Calculated properties

DFT-PBEsol gives tetragonal Cs2AlH4F (space group P4/mmm, no. 123) a Voigt–Reuss–Hill shear modulus of 14.68 GPa, an isotropic Young's modulus in the Voigt–Reuss–Hill (VRH) scheme of 35.97 GPa, a single-crystal elastic constant C11 of 41.26 GPa, a single-crystal elastic constant C12 of 0.75 GPa, a single-crystal elastic constant C13 of 14.01 GPa and a single-crystal elastic constant C33 of 70.32 GPa.

PET-OMat-S (machine-learned potential) predicts that cubic ZrRhAs (space group F-43m, no. 216) has a Voigt–Reuss–Hill shear modulus of 55.59 GPa, an isotropic Young's modulus in the Voigt–Reuss–Hill (VRH) scheme of 147.7 GPa, a single-crystal elastic constant C11 of 198.6 GPa, a single-crystal elastic constant C12 of 115.9 GPa, a single-crystal elastic constant C44 of 67.78 GPa and a VRH Poisson's ratio of 0.328.

PET-OMat-S (machine-learned potential) predicts that tetragonal MgLaRhGe2 (space group I-4m2, no. 119) has a Voigt–Reuss–Hill shear modulus of 48.90 GPa, an isotropic Young's modulus in the Voigt–Reuss–Hill (VRH) scheme of 124.3 GPa, a single-crystal elastic constant C11 of 134.7 GPa, a single-crystal elastic constant C12 of 68.11 GPa, a single-crystal elastic constant C13 of 64.01 GPa and a single-crystal elastic constant C33 of 153.2 GPa.

rVV10 gives monoclinic RhPoBr (space group C2/m, no. 12) a Voigt–Reuss–Hill shear modulus of 17.81 GPa, an isotropic Young's modulus in the Voigt–Reuss–Hill (VRH) scheme of 46.41 GPa and a VRH Poisson's ratio of 0.303.

PET-OMAD-S (machine-learned potential) predicts that LaIrPdGa2 (space group P4/nmm) (remark: doubtful: it relaxed to a cell whose proportions differ from the given one's by over 8%) has a Voigt–Reuss–Hill shear modulus of 9.01 GPa, an isotropic Young's modulus in the Voigt–Reuss–Hill (VRH) scheme of 26.35 GPa, a single-crystal elastic constant C11 of 123.8 GPa, a single-crystal elastic constant C12 of 102.8 GPa, a single-crystal elastic constant C13 of 114.1 GPa and a single-crystal elastic constant C33 of 149.0 GPa.

EAM (force field) predicts that tetragonal FePdNi (space group I4mm, no. 107) has a Voigt–Reuss–Hill shear modulus of 40.51 GPa, an isotropic Young's modulus in the Voigt–Reuss–Hill (VRH) scheme of 111.4 GPa, a single-crystal elastic constant C11 of 224.0 GPa, a single-crystal elastic constant C12 of 97.11 GPa, a single-crystal elastic constant C13 of 143.4 GPa and a single-crystal elastic constant C33 of 147.0 GPa.

In the lab, FeSi2 (Cmce) shows a Young's modulus of 205 GPa. PET-OMat-S (machine-learned potential) gives tetragonal FeSi2 (iron disilicide) (space group P42/mnm, no. 136) a Voigt–Reuss–Hill shear modulus of 57.87 GPa, an isotropic Young's modulus in the Voigt–Reuss–Hill (VRH) scheme of 151.7 GPa, a single-crystal elastic constant C11 of 188.4 GPa, a single-crystal elastic constant C12 of 168.2 GPa, a single-crystal elastic constant C13 of 63.17 GPa and a single-crystal elastic constant C33 of 238.5 GPa.

SevenNet-l3i5 (machine-learned potential) predicts that MgAg2SnTe3Se (space group Cm) has a Voigt–Reuss–Hill shear modulus of 11.06 GPa, an isotropic Young's modulus in the Voigt–Reuss–Hill (VRH) scheme of 30.20 GPa, a highest zone-center phonon frequency of the computed cell of 237.0 cm-1, a mixing enthalpy with respect to I-42m MgAg2SnTe4 and I-42m MgAg2SnSe4 of 8.560 meV/atom, a VRH Poisson's ratio of 0.366 and a speed of sound (longitudinal, polycrystalline) of 3.176 km/s.

PET-OMat-S (machine-learned potential) predicts that monoclinic CdSnAsSb (space group Cm, no. 8) has a Voigt–Reuss–Hill shear modulus of 14.69 GPa, an isotropic Young's modulus in the Voigt–Reuss–Hill (VRH) scheme of 38.91 GPa, a VRH Poisson's ratio of 0.324, a speed of sound (longitudinal, polycrystalline) of 3.239 km/s, a polycrystalline shear wave velocity of 1.651 km/s and a θD from elastic constants of 171.8 K.

rVV10 gives triclinic Ni2Nb4S8TeSe3 (space group P1, no. 1) a Voigt–Reuss–Hill shear modulus of 20.05 GPa, an isotropic Young's modulus in the Voigt–Reuss–Hill (VRH) scheme of 51.77 GPa, a highest zone-center phonon frequency of the computed cell of 364.7 cm-1, a mixing enthalpy with respect to C2/m NiNb2S4Se2 and C2/m NiNb2S4Te2 of 0.517 meV/atom and a VRH Poisson's ratio of 0.291.

MACE-MPA-0 (machine-learned potential) predicts that monoclinic MgHfZr3N5 (space group Cm, no. 8) has a Voigt–Reuss–Hill shear modulus of 133.1 GPa, an isotropic Young's modulus in the Voigt–Reuss–Hill (VRH) scheme of 332.3 GPa, a highest zone-center phonon frequency of the computed cell of 465.0 cm-1, a mixing enthalpy with respect to I4/m MgHf4N5 and I4/m MgZr4N5 of -0.762 meV/atom, a VRH Poisson's ratio of 0.248 and a speed of sound (longitudinal, polycrystalline) of 7.179 km/s.

DFT-r2SCAN predicts that Sn2STe (space group Pmc21) has a Voigt–Reuss–Hill shear modulus of 14.77 GPa, an isotropic Young's modulus in the Voigt–Reuss–Hill (VRH) scheme of 36.36 GPa, a VRH Poisson's ratio of 0.231, a speed of sound (longitudinal, polycrystalline) of 2.778 km/s, a polycrystalline shear wave velocity of 1.644 km/s and a θD from elastic constants of 174.2 K.